Computed values

Compound	Space group	System	Theory	Remark	Result
Ba2AuP	Fm-3m, #225	-0.75% biaxial strain in the (111) plane	MACE-MPA-0 (machine-learned potential)	-	energy difference ΔE with respect to the unstrained lattice 0.565 meV atom⁻¹; average in-plane stress (tensile positive) -0.389 GPa
Sc6TaSbO2	Fm-3m, #225	-	r2SCAN+rVV10	-	volume per atom 17.2 Å³/atom
Au2Cu2SnSb	I4mm, #107	+2% biaxial strain in the (001) plane	MACE-MPA-0 (machine-learned potential)	-	energy difference ΔE with respect to the unstrained lattice 3.407 meV atom⁻¹; average in-plane stress (tensile positive) 1.395 GPa
Al3PAs2	Imm2, #44	-	DFT (PBEsol)	without LO-TO splitting	ω_max(Γ) 417 cm⁻¹
Sc3Pt2Al	Immm, #71	-	DFT (PBEsol)	-	softest optical mode frequency at q = 0 (negative if unstable) 57.43 cm⁻¹
LaY2ZrO	P4/mmm, #123	-	SevenNet-0 (machine-learned potential)	doubtful: it relaxed to a cell whose proportions differ from the given one's by over 8%	formation energy from the elements -1.09 eV atom⁻¹
Y2CN2O2	P63/mmc, #194	+2.25% uniaxial strain along [0001]	r2SCAN meta-GGA	-	length of lattice vector a 3.682 Å; lattice constant c 16.73 Å; ρ_calc 4.222 g cm⁻³; average nearest-neighbor distance 1.793 Å; shortest O–neighbor distance in the first coordination shell 2.216 Å; longest O–X distance (X = first-shell neighbor) 2.350 Å
InAlPAs	Pmm2, #25	+1% biaxial strain in the (001) plane	r2SCAN meta-GGA	-	volume per atom 24.4 Å³/atom
ErMnIr4	F-43m, #216	on the lattice of ErMnCo4	PBEsol+DMFT	-	maximum dynamically screened moment of a d shell in the paramagnetic state 3.736 Bohr magnetons; highest instantaneous on-site magnetic moment of the d electrons 3.860 Bohr magnetons
Ti3Bi	P63/mmc	-	r2SCAN meta-GGA	-	ρ_calc 7.905 g cm⁻³; average nearest-neighbor distance 2.878 Å; length of lattice vector a 5.950 Å; lattice constant c 4.831 Å; average distance d_avg from Bi to the 12 nearest atoms 2.992 Å
ScInAl2N4	R3m, #160	-	PET-OMat-S (machine-learned potential)	-	Voigt–Reuss–Hill shear modulus 126.2 GPa; modulus of elasticity (Hill average) 315.0 GPa; single-crystal elastic constant C11 404.2 GPa; single-crystal elastic constant C12 136.9 GPa; single-crystal elastic constant C13 79.25 GPa; single-crystal elastic constant C33 475.4 GPa
Cu2NiSiS3Te	Cm, #8	-	DFT (PBEsol)	-	softest optical mode frequency at q = 0 (negative if unstable) 52.77 cm⁻¹